## (10-10)-oriented manganese bismuth surface (space group P63/mmc, no. 194), thickness t = 14.6 Å
PBEsol results
DOS near EF (about ±0.2 eV): 0.492 states/eV per atom
spin polarization near the Fermi level: -2.72 %
highest spin magnetic moment among all atomic sites: 3.524 μB

## (0001)-oriented Cu2 P2 Zr1 surface (space group P-3m1, no. 164), thickness t = 6.1 Å
PBEsol results
DOS near EF (about ±0.2 eV): 0.197 states/eV per atom

## (11-20)-oriented C2 Si1 W1 surface (space group P63mc, no. 186), thickness t = 7.8 Å
PBE results
DOS near EF (about ±0.2 eV): 0.294 states/eV per atom

## (010)-oriented titanium monosilicide surface (space group Cmmm, no. 65), thickness t = 10.5 Å
PBE results
DOS near EF (about ±0.2 eV): 0.742 states/eV per atom

## (110)-oriented B2 MgAu surface (space group Pm-3m, no. 221), thickness t = 9.2 Å
PBE results
remark: doubtful
DOS near EF (about ±0.2 eV): 0.369 states/eV per atom

## Co1 Lu1 Mn1 Si2 (space group I-4m2, no. 119)
r²SCAN+rVV10 results
DOS near EF (about ±0.2 eV): 0.512 states/eV per atom
spin polarization near the Fermi level: 52.74 %
highest spin magnetic moment among all atomic sites: 2.800 μB

## WMoN (space group P2/m), (110) surface, 9.9 Å film
PBEsol results
DOS near EF (about ±0.2 eV): 0.597 states/eV per atom

## (10-10)-oriented Cu1 Zn1 surface (space group R-3m, no. 166), thickness t = 4.5 Å
PBE results
remark: doubtful
DOS near EF (about ±0.2 eV): 0.362 states/eV per atom

## ZrSeTe (space group P3m1), sheet, 3 layers
PBEsol results
DOS near EF (about ±0.2 eV): 0.258 states/eV per atom

## (100)-oriented Ge2 Nb1 Si2 Ti1 surface (space group C2, no. 5), thickness t = 6.4 Å
revPBE results
DOS near EF (about ±0.2 eV): 0.546 states/eV per atom

## (100)-oriented As2 Ca1 Pd2 surface (space group I4/mmm, no. 139), thickness t = 4.3 Å
LDA results
DOS near EF (about ±0.2 eV): 0.398 states/eV per atom

## Ag2 Y1 (space group I4/mmm, no. 139)
PW91 results
DOS near EF (about ±0.2 eV): 0.397 states/eV per atom
mean Fermi speed: 5.845 10⁵ m/s